* MgPb3S5Sn (I4mm), +3% equibiaxial strain in (100), other strain components zero: DFT (LDA) (remark: doubtful: the gap is so narrow that the bands may be inverted) me* 0.24 m_e
* Ca2TiSnO6 (Amm2): LAK me* 0.65 m_e
* Ga2S2Te (I4_1md), -3.6% equibiaxial strain in (001), other strain components zero: DFT-PBEsol me* 0.32 m_e
* ordered CdS0.8Se0.2 (R3m): DFT-PBEsol me* 0.09 m_e